Task: estimate the DFT (r2SCAN) result for Ni3Fe2Te2O12 [C2, #5].
Answer: ρ 6.30 g cm⁻³, decomposition energy (negative if stable) 70 meV atom⁻¹ and cohesive energy Ec 4.48 eV/atom

Q: What does DFT (PBE) give for Ba2RuH6 [Fm-3m, #225]?
A: The ρ is 4.85 g cm⁻³, the decomposition energy (negative if stable) is -211 meV atom⁻¹ and the cohesive energy Ec is 3.23 eV/atom.

Q: What does DFT (r2SCAN) give for Cd2(CN2)F2 [P2/m, #10]?
A: The ρ is 4.86 g cm⁻³ and the cohesive energy Ec is 4.05 eV/atom.

Task: estimate the DFT (r2SCAN) result for Rb3La2Ta3O12 [P1, #1].
Answer: ρ 7.00 g cm⁻³ and cohesive energy Ec 6.45 eV/atom

Q: What does DFT (r2SCAN) give for CsBi(SeO4)2 [P-3, #147]?
A: The ρ is 4.54 g cm⁻³, the decomposition energy (negative if stable) is 5 meV atom⁻¹ and the cohesive energy Ec is 3.67 eV/atom.

Q: What does rev-vdW-DF2 give for TlSbO2 [P4mm]?
A: The ρ is 7.76 g cm⁻³.

Q: What does r2SCAN+U give for Cu2Mn3O8 [R3m, #160]?
A: The ρ is 5.06 g cm⁻³ and the decomposition energy (negative if stable) is 50 meV atom⁻¹.
In experiments on Cu2Mn3O8 (monoclinic, C2/m), the density is 5.23 g/cm³ (single crystal, directly measured density, not X-ray).

Q: What does DFT (r2SCAN) give for La3Fe2Re2O12 [P1, #1]?
A: The ρ is 7.51 g cm⁻³, the cohesive energy Ec is 6.21 eV/atom and the total density of states (TDOS) at EF is 0.097 per eV per atom.

Task: estimate the DFT (r2SCAN) result for silver tantalate (AgTaO3) [P-62m, #189].
Answer: ρ 7.81 g cm⁻³, decomposition energy (negative if stable) 26 meV atom⁻¹ and cohesive energy Ec 6.08 eV/atom
When AgTaO3 (perovskite type) is measured, the density is 9.244 g/cm³ (X-ray cell volume).

Task: estimate the DFT (r2SCAN) result for Sc2O3 [R-3c].
Answer: ρ 3.92 g cm⁻³, decomposition energy (negative if stable) 37 meV atom⁻¹ and cohesive energy Ec 7.14 eV/atom
When Sc2O3 (Ia-3) is measured, the cohesive energy is 7.07 eV per atom (heats of formation). When Sc2O3 (cubic, Ia-3) is measured, the density is 3860 kg/m³.

Task: estimate the DFT (r2SCAN) result for Sr2ScOsO6 [I4/m, #87].
Answer: ρ 6.59 g cm⁻³, decomposition energy (negative if stable) -100 meV atom⁻¹ and cohesive energy Ec 6.07 eV/atom

Q: What does DFT (PBE) give for Dy2MgPd2 [P4/mbm, #127]?
A: The ρ is 8.33 g cm⁻³, the decomposition energy (negative if stable) is 4 meV atom⁻¹ and the total density of states (TDOS) at EF is 0.73 per eV per atom.

Task: estimate the r2SCAN+U result for U16O31 [I-43m, #217].
Answer: ρ 10.82 g cm⁻³ and total density of states (TDOS) at EF 0.25 per eV per atom

Q: What does r2SCAN+rVV10 give for CsVS2 [Immm]?
A: The ρ is 3.47 g cm⁻³ and the cohesive energy Ec is 4.32 eV/atom.

Task: estimate the DFT (PBE) result for Mn3Pd2O8 [C2/m, #12].
Answer: ρ 5.67 g cm⁻³, decomposition energy (negative if stable) 121 meV atom⁻¹ and cohesive energy Ec 4.57 eV/atom

Q: What does DFT (r2SCAN) give for NaB4F13 [P1, #1]?
A: The ρ is 2.25 g cm⁻³, the decomposition energy (negative if stable) is 4 meV atom⁻¹ and the cohesive energy Ec is 5.12 eV/atom.

Task: estimate the r2SCAN+rVV10 result for CsCuCoS2 [I-4m2].
Answer: ρ 4.95 g cm⁻³, decomposition energy (negative if stable) -19 meV atom⁻¹ and cohesive energy Ec 3.99 eV/atom

Task: estimate the DFT (r2SCAN) result for YFe2H5 [P4/nmm, #129].
Answer: ρ 5.03 g cm⁻³, decomposition energy (negative if stable) 193 meV atom⁻¹, cohesive energy Ec 3.33 eV/atom and total density of states (TDOS) at EF 0.16 per eV per atom

Task: estimate the r2SCAN+rVV10 result for arsenopyrite-type RuSbTe [P2_1/c, #14].
Answer: ρ 8.80 g cm⁻³ and cohesive energy Ec 4.37 eV/atom
Measurements on it find a density of 8.87 g/cm³ (arsenopyrite type, 298 K, X-ray density).

Task: estimate the DFT (r2SCAN) result for CaZn [Fd-3m].
Answer: ρ 3.60 g cm⁻³, decomposition energy (negative if stable) 57 meV atom⁻¹, cohesive energy Ec 1.97 eV/atom and total density of states (TDOS) at EF 0.80 per eV per atom
In the lab, CaZn (CrB type, Cmcm) shows a density of 3.23 g/cm³ (X-ray density, X-ray diffraction).

Q: What does DFT (PBEsol) give for beta-silver telluride?
A: The ρ is 8.71 g cm⁻³ and the total density of states (TDOS) at EF is 0.05 per eV per atom.
Experiment gives it a density of 8.4 g/cm³ (hessite, monoclinic, specific gravity of mineral).

Task: estimate the DFT (r2SCAN) result for Sm2(O2)3 [R-3c, #167].
Answer: ρ 6.62 g cm⁻³ and decomposition energy (negative if stable) 144 meV atom⁻¹

Q: What does DFT (r2SCAN) give for europium oxyhydroxide (EuO(OH)) [R-3m, #166]?
A: The ρ is 5.82 g cm⁻³ and the cohesive energy Ec is 4.91 eV/atom.

Task: estimate the DFT (PBE) result for ThGeO4 [I41/amd].
Answer: ρ 6.95 g cm⁻³, decomposition energy (negative if stable) -32 meV atom⁻¹ and cohesive energy Ec 6.52 eV/atom
In experiments on it, the density is 7.08 g/cm³ (zircon (β), directly measured density).